DFT results

Compound & Symmetry & Case & Method & Remark & Result & measured \\
\hline
MgPb$_3$S$_2$Se$_2$(10-10) slab & R-3m, no. 166 & d$_{slab}$ = 3.6 Å & r2SCAN+rVV10 & - & E$_{vac}$ − E$_{CBM}$ 4.1 eV & - \\
Zr$_4$I$_4$BrCl$_3$ & P1, no. 1 & - & HSE06+D3(BJ) & - & computed band gap 0.7 eV & - \\
rock-salt indium monoselenide & Fm-3m, no. 225 & - & r²SCAN & - & lattice parameter a 5.859 Å; crystallographic density D$_x$ 6.400 g/cm³; avg. NN distance r$_{NN}$ 2.929 Å; mean bond length at the In site for 6-fold coordination 2.929 Å & InSe (phase not stated): density 5.55 g/cm³ \\
Ba$_5$SrMg$_4$ & P4/mmm, no. 123 & Li replacing Mg ($\mathrm{Li_{Mg}}$) (site 1 of 2), substitution level 1/16 & r²SCAN & - & near-Fermi-level density of states (DOS, window half-width ≈ 0.4 eV) 1.030 states/eV per atom & - \\
Rb2PdH4 & I4/mmm & - & PET-OMAD-S (machine-learned potential) & - & lowest zone-center optical phonon frequency (negative if imaginary) 71.04 cm⁻¹ & - \\
CrMn$_2$Al & P4/mmm, no. 123 & - & r²SCAN & doubtful & net magnetization 0.7 μB per atom & - \\
Ni$_3$P (trinickel phosphide) & Cmcm, no. 63 & - & r²SCAN & - & lattice parameter a 3.351 Å; lattice parameter b 7.789 Å; unit-cell edge length c 6.581 Å; crystallographic density D$_x$ 8.006 g/cm³; avg. NN distance r$_{NN}$ 2.243 Å; shortest interatomic contact 2.223 Å & Ni3P (Fe3P type, I-4): density 7.7 g/cm³ (298 K) \\
Y$_3$ScC$_2$Se$_2$(11-20) slab & P3m1, no. 156 & d$_{slab}$ = 3.7 Å & PBEsol & - & surface energy σ 1.1 J/m^2 & - \\
NbNi4P2 & P42/mnm & (001) surface, 7.0 Å film & HSE06 & - & WF 4.8 eV & - \\
MgZrZn2 & Fm-3m & (110) surface, 20.7 Å film & GAM & doubtful: it includes the strain energy of another functional's geometry & surface energy σ 1.4 J/m^2 & - \\
Ba$_4$Cu$_3$ & C2/m, no. 12 & - & r²SCAN & - & average volume per atom 38 Å^3/atom & - \\
HfPdAu$_2$(001) slab & Pmmn, no. 59 & d$_{slab}$ = 20.0 Å & HSE06 & doubtful: it includes the strain energy of another functional's geometry & surface energy σ 1.4 J/m^2 & - \\